First-principles data

| Crystal | System | Method | Remark | Principal ¹⁷O hyperfine value (smallest in size) [MHz] | Principal ¹⁷O hyperfine value (middle in size) [MHz] | Principal ¹⁷O hyperfine value (largest in size) [MHz] | Core-polarization part of the isotropic ¹⁷O hyperfine coupling [MHz] |
|---|---|---|---|---|---|---|---|
| baddeleyite-type hafnium oxide | Fe_{Hf} center, charge 0, spin 2, about C1 symmetry, nucleus: O with 1 Fe at 2.06 Å and 3 Hf at 2.17 to 2.42 Å, 2.06 Å from the atom with the most spin | HSE06 | the ground state is unsure | -2.02 | -5.75 | -7.18 | -0.14 |